Simulation summary

According to HSE06, Ca2GaSnN (space group P21/m) has a calculated VBM–CBM gap of 0.00 eV.
According to r2SCAN, CuPdSe2 (space group Pmna) has a volume per atom of 21.4 Å^3/atom.
According to r2SCAN, NaNd(SO4)2 (space group P-1) has a modulus of elasticity in shear of 31 GPa and an elastic modulus of 81 GPa.
According to r2SCAN+rVV10, ordered CuTe0.25S0.75 (space group Pmn21) has a calculated VBM–CBM gap of 0.00 eV.
At the r2SCAN+D4 level, Ta5Se2 (space group I4/mmm) shows a net magnetic moment μ of 0.00 Bohr magnetons per atom.
At the r2SCAN+U level, Sr3MgV12O32 (space group C2/m) shows a modulus of elasticity in shear of 37 GPa and an elastic modulus of 93 GPa.
According to r2SCAN, Fe3Pt4Cu (space group P4/mmm) has a bulk elastic modulus of 218 GPa.
At the r2SCAN+rVV10 level, m-HfO2 (treated as non-magnetic) shows a volumetric mass density of 10.21 g/cm^3 and a cohesion energy of 7.99 eV atom⁻¹. As measured, HfO2 (monoclinic, P21/c) has a cohesive energy of 7.81 eV per atom (atomization enthalpy at 298 K, thermochemical cycle). As measured, HfO2 (monoclinic, baddeleyite type, P21/c) has a density of 10.108 g/cm³ (298 K, X-ray density).
According to r2SCAN, an oxygen interstitial (O_i) in InN (space group F-43m) has a single-atom oxygen binding energy in the host of -0.91 eV, a V(host + one O atom) − V(host) of 10.8 Å3 and a total magnetic moment of the cell with one extra O atom relative to the pristine cell of 0.00 μ_B.
At the r2SCAN+rVV10 level, a (001) slab of SmMoO4Cl (space group C2/m) (remark: 4f levels left out) shows an electron affinity Eea calculated with a semilocal XC functional of 5.18 eV and a VBM depth below vacuum (semi-local functional) of 8.23 eV.
At the r2SCAN level, Hf4ZnN2 (space group Cmcm) shows a volumetric mass density of 12.88 g/cm^3, a formation energy with respect to competing phases of 10 meV per atom, a cohesion energy of 6.45 eV atom⁻¹ and a DOS at EF of 0.26 per eV per atom.
At the derived from HSE06, and from the study of doping limits (r2SCAN+rVV10, against HSE06's band edges) level, Zn2SnGeP4 (space group I-4) shows a Fermi energy range ΔEF between the two doping limits of 1.50 eV.
According to r2SCAN, SrMg2N2 (space group P-3m1) has a ΔE for the lowest-energy site swap of two unlike atoms of 2.75 eV.
According to the study of adsorption in HSE06+D4 (starting from r2SCAN's structures), a (110) slab of Pd6Cu7 (space group I4/mmm) has a H adsorption energy (HSE06+D4) of -0.60 eV, a CO adsorption energy (HSE06+D4) of -1.789 eV and a hydrogen adsorption energy minus CO adsorption energy from HSE06 with the D4 dispersion correction of 1.19 eV.
According to r2SCAN, Li3Pu2Rh4 (space group P-3m1) has a bulk elastic modulus of 102 GPa.
At the BEEF-vdW, on RPBE's structures level, a (0001) slab of 211 MAX phase Ta2AlC shows a CO adsorption energy (BEEF-vdW) of -2.45 eV.
According to r2SCAN+rVV10, Cs2GeCl6 (space group Fm-3m) has a modulus of elasticity in shear of 8 GPa and an elastic modulus of 21 GPa.
According to r2SCAN, TiRu7O16 (space group Immm) has a Wulff shape elongation of 1.21, a flatness of the crystal's equilibrium form of 1.062, an average surface energy of the equilibrium crystal shape of 1.31 J m⁻², a formation energy of a 5 nm nanoparticle of -1.320 eV atom⁻¹ and a Wulff crystal sphericity of 0.88.
At the r2SCAN level, tetragonal Ruddlesden–Popper La4Ni3O10 shows a modulus of elasticity in shear of 94 GPa and an elastic modulus of 240 GPa.
At the r2SCAN, against HSE06's band edges level, a hydrogen interstitial (H_i) in Cu2ZnSnSe2S2 (space group Fmm2) shows a donor ionization energy ΔED from the conduction band edge of 0.02 eV, a deepest defect transition level, from the nearer of the VBM and CBM of 0.02 eV, an acceptor level above the VBM of 0.81 eV and a H⁺ interstitial formation energy at the valence band edge of 1.04 eV.
At the PBEsol level, V4Cr5 (space group I4/mmm) shows a modulus of elasticity in shear of 83 GPa and an elastic modulus of 223 GPa.
At the r2SCAN level, a (110) slab of SrYF5 (space group C2/c) shows a surface energy γ of 0.60 J m⁻².
According to r2SCAN, Ba3Bi2RuO9 (space group P-1) has a largest local moment of 1.62 μ_B, a spontaneous magnetization of 0.00 T and a magnetic energy difference ΔE = E_other − EFM (lowest-energy other order) of -12 meV per magnetic atom.
At the r2SCAN level, a (111) slab of Pd5PtSi (space group P4/mmm) shows a surface energy γ of 1.66 J m⁻².
According to r2SCAN, GdC2 (space group I4/mmm) has a largest local moment of 6.93 μ_B, a spontaneous magnetization of 0.00 T, a magnitude of the spin polarization at the Fermi level of 0.00 % and a magnetic energy difference ΔE = E_other − EFM (lowest-energy other order) of -20 meV per magnetic atom.
At the r2SCAN level, W2In (space group P-3m1) shows a formation energy of 0.47 eV atom⁻¹.
According to HSEsol, Ti7VO8(SO4)8 (space group P1) has a volume per atom of 13.1 Å^3/atom.
According to r2SCAN, a dilute Cu solute in ScTi2N3 (space group Immm) has an enthalpy of solution of Cu of 1.80 eV, a heat of solution of copper at its solubility limit of 1.80 eV, a volume change per Cu solute atom of 1.5 Å3 and a heat of solution at saturation minus that from the element of 0.00 eV.
According to r2SCAN, a (110) slab of Mg2WO5 (space group Cmcm) has an IP of 6.66 eV.
According to r2SCAN, Mn3Al4 (space group Immm) has a formation energy of -0.18 eV atom⁻¹.
According to RPBE, a (110) slab of Fe3Si (space group Fm-3m) (slab: large) has a DFT-RPBE adsorption energy E_ads of H of -0.71 eV, a ΔE_CH3* (RPBE) of 0.46 eV and a H adsorption energy minus CH3 adsorption energy (RPBE) of -1.17 eV.
At the r2SCAN level, BaSn3 (space group P63/mmc) shows an average formation energy E_f for a vacancy set of 0.55 eV.